DFT results

## GaAlAs2 [Pm], neutral Ga interstitial, 48-atom cell, from the pure elements
r2SCAN+SOC results
remark: doubtful: it includes the strain energy of another functional's geometry
defect formation enthalpy ΔH_f: 3.40 eV

## (112̄0) Cd₄Se₃Te surface [R3m], t_film = 4.4 Å
HSE results
computed smallest valence-to-conduction band gap at the same k-point: 2.736 eV

## VNi₂Te₃ [P2₁/m], freestanding sheet, 1-layer slab
HSE06+D3(BJ) results
WF: 4.82 eV

## TiMoAl₄ [I4̄m2]
HSE results
electronic DOS in a window of about ±0.4 eV centered on the Fermi energy: 0.432 states/eV per atom

## FeGaGe [Fddd], (010) surface, 6.4 Å film
r²SCAN results
surface energy: 1.07 J m⁻²

## Sn₂GeSi₁₁ [Cm], neutral silicon-site vacancy (site 11 of 11), 42-atom cell, μ_i = μ_i(pure element)
LDA results
remark: doubtful: it includes the strain energy of another functional's geometry
defect formation enthalpy ΔH_f: 3.01 eV

## RbMnSe₂ [I4̄m2], neutral selenium-site vacancy, 36-atom simulation cell
HSE results
net spin magnetic moment per cell: 38 Bohr magnetons
maximum local spin moment: 4.337 Bohr magnetons

## HfS₂Cl₂ [C2/m]
LDA results
hole eff. mass (directional harmonic avg.): 2.071 m_0